Sc2Mn2CSi2 (I4/mmm), (100) surface, 9.4 Å film
functional: DFT (LDA)
magnetic moment per atom: 0.37 μB/atom

Ir-Co-Al compound Ir₂CoAl₄ (R-3m), neutral Ir-on-Al antisite defect (13-fold site), pure-element reservoirs, 28-atom supercell
functional: DFT-PBEsol
formation energy E_f: 2.33 eV